Calculated properties

SevenNet-0 (machine-learned potential) predicts that the V_Ca⁰ defect in fluorite CaF2 (in the fluorine-rich limit, using a cell of 24 atoms) has an energy of formation of 1.71 eV.

PET-OMAD-S (machine-learned potential) predicts that the N_i⁰ defect in NbTa5N6 in #8 (24-atom supercell, elemental reference states) has an energy of formation of 0.95 eV.

RPBE predicts that the Si_C⁰ defect in Si4GeC3 in #215 (32-atom supercell, elemental reference states) (remark: doubtful: it includes the strain energy of another functional's geometry) has an energy of formation of 1.11 eV.

PBEsol predicts that the V_Pb⁰ defect in PbSn2SeTe2 in #156 (24-atom supercell, elemental reference states) has an energy of formation of 1.19 eV.

LDA gives a neutral Rh-on-Ir antisite (site 1 of 2) in RhIr3O8 in Cmmm (24-atom cell, from the pure elements) (remark: doubtful) an energy of formation of -0.05 eV.

PET-MAD-S 1.6 (machine-learned potential) predicts that the V_Ge⁰ defect in Zn4CdCaGe2 in #166 (32-atom supercell, elemental reference states) has an energy of formation of 0.89 eV.

r2SCAN predicts that the O_i⁰ defect in CuBa2O2Cl in #166 (24-atom supercell, elemental reference states) (remark: doubtful: it includes the strain energy of another functional's geometry) has an energy of formation of -0.91 eV.

PBE predicts that the V_Sb⁰ defect (next to 1 Al and 3 Ga) in Al3GaAsSb3 in #160 (32-atom supercell, elemental reference states) has an energy of formation of 2.64 eV.

PBE+D3 gives the V_In⁰ defect in wurtzite InP (in the indium-rich limit, using a cell of 36 atoms) (remark: doubtful: it includes the strain energy of another functional's geometry) an energy of formation of 4.27 eV.

PET-MAD-S 1.6 (machine-learned potential) gives the Si_i⁰ defect in YLaSi in #139 (30-atom supercell, elemental reference states) an energy of formation of 0.08 eV.

LDA predicts that the Mg_i⁰ defect in wurtzite MgS (S-rich chemical potentials, 36 atoms per supercell, biaxial ε∥ = +1.6% in (0001)) (remark: doubtful: it includes the strain energy of another functional's geometry) has an energy of formation of 6.29 eV.

PBEsol predicts that the Si_Mg⁰ defect (site 1 of 2) in Mg4GeSiO8 in #156 (28-atom supercell, elemental reference states) has an energy of formation of 5.10 eV.

r2SCAN gives the O_i⁰ defect in epsilon-InSe in #187 (in the indium-rich limit, using a cell of 32 atoms) (remark: doubtful: it includes the strain energy of another functional's geometry) an energy of formation of -1.72 eV.

optB88-vdW gives a neutral Te vacancy (next to 1 In and 3 Li) in LiInTe2 in P3m1 (36-atom cell, from the pure elements) (remark: doubtful: it includes the strain energy of another functional's geometry) an energy of formation of 0.69 eV.

vdW-DF-C09 gives a neutral Al-on-Cu antisite in fluorite-type Al2Cu in Fm-3m (24-atom cell, Al-rich) (remark: doubtful: it includes the strain energy of another functional's geometry) an energy of formation of 0.85 eV.

SCAN gives the Hg_Mg⁰ defect (8-fold site) in ordered Mg0.625Hg0.375 in #193 (in the magnesium-rich limit, using a cell of 32 atoms) (remark: doubtful: it includes the strain energy of another functional's geometry) an energy of formation of 1.70 eV.

PBEsol gives the V_Ta⁰ defect in TaSiCSn in #25 (32-atom supercell, elemental reference states) (remark: doubtful: it includes the strain energy of another functional's geometry) an energy of formation of 0.78 eV.

PET-OMat-S (machine-learned potential) gives the Si_C⁰ defect in Si2CGe in #8 (biaxially strained by +2% in the (10-10) plane (ordered-cell indices), supercell of 32 atoms, chemical potentials of the pure elements) an energy of formation of -0.87 eV.

MACE-MPA-0 (machine-learned potential) predicts that the V_In⁰ defect in AlInMgO4 in #74 (28-atom supercell, elemental reference states) has an energy of formation of 7.63 eV.

PBE predicts that the V_C⁰ defect (site 2 of 5) in ordered Sn0.2Si0.8C in #160 (30-atom supercell, elemental reference states) has an energy of formation of 4.64 eV.

r2SCAN predicts that the Si_Ni⁰ defect (site 3 of 3) in Ni3PdSi4 in #6 (32-atom supercell, elemental reference states) has an energy of formation of 2.80 eV.

PBE predicts that the V_N⁰ defect (next to 3 Ge) in ordered Ge1.5Si1.5N4 in #146 (28-atom supercell, elemental reference states) (remark: doubtful: it includes the strain energy of another functional's geometry) has an energy of formation of 2.02 eV.

MACE-MPA-0 (machine-learned potential) predicts that the V_Mo⁰ defect (8-fold site) in Mo2WNb in #35 (36-atom supercell, elemental reference states) has an energy of formation of 3.43 eV.

PET-MAD-S 1.6 (machine-learned potential) predicts that a neutral Sn vacancy in SnGe3 in R3m (28-atom cell, Sn-rich) has an energy of formation of 2.43 eV.